Simulation summary

RPBE on r2SCAN+rVV10 geometries gives a short-circuited TiN(111)/Hf$_{0.5}$Zr$_{0.5}$O$_{2}$(001)/TiN(111) capacitor with a polar Pca2_1 film and Ti-terminated electrodes (8 cation planes thick, ordered alloy, rock-salt TiN strained to fit the film, abrupt single-domain model, polarization counted from cubic fluorite, with 1/2 F added for each outermost cation at its top interface, polarized away from the top interface) (remark: not checked against measurements; the reference film became distorted at an interface) an electron barrier shift ΔΦ$_{e}$ at the upper interface (nonstoichiometric minus stoichiometric) of -0.25 eV.